{"compound": "cubic La2O3", "system": "neutral vacant lanthanum site (site 2 of 2), 40-atom cell", "method": "r2SCAN", "mean outward shift of the defect site's first shell of neighbours [Å]": 0.484, "largest shift of a host atom [Å]": 0.501}
{"compound": "AgSbS2", "space_group": "#2", "system": "neutral vacant antimony site, 32-atom cell", "method": "PBEsol", "mean outward shift of the defect site's first shell of neighbours [Å]": 0.475, "largest shift of a host atom [Å]": 0.976}
{"compound": "ordered Zr0.5Ti1.5VSi3", "space_group": "#6", "system": "neutral silicon-on-titanium antisite (next to 8 Si and 4 Ti), 24-atom cell", "method": "r2SCAN", "mean outward shift of the defect site's first shell of neighbours [Å]": -0.041, "largest shift of a host atom [Å]": 0.200}
{"compound": "La3ZrSb5", "space_group": "#193", "system": "neutral vacant antimony site (8-fold site), 36-atom cell", "method": "r2SCAN", "mean outward shift of the defect site's first shell of neighbours [Å]": 0.098, "largest shift of a host atom [Å]": 0.141}
{"compound": "IrCu8", "space_group": "#139", "system": "neutral iridium-on-copper antisite (next to 11 Cu and 1 Ir), 27-atom cell", "method": "r2SCAN", "mean outward shift of the defect site's first shell of neighbours [Å]": 0.025, "largest shift of a host atom [Å]": 0.041}
{"compound": "MnPt8", "space_group": "#139", "system": "neutral manganese-on-platinum antisite (next to 2 Mn and 10 Pt), 27-atom cell", "method": "r2SCAN", "mean outward shift of the defect site's first shell of neighbours [Å]": -0.022, "largest shift of a host atom [Å]": 0.087}
{"compound": "In4Al2N5As", "space_group": "#8", "system": "neutral vacant indium site (site 1 of 4), 36-atom cell", "method": "r2SCAN", "mean outward shift of the defect site's first shell of neighbours [Å]": 0.379, "largest shift of a host atom [Å]": 0.760}
{"compound": "Ni5Si2", "space_group": "#66", "system": "neutral vacant nickel site (12-fold site), 28-atom cell", "method": "r2SCAN", "mean outward shift of the defect site's first shell of neighbours [Å]": -0.056, "largest shift of a host atom [Å]": 0.199}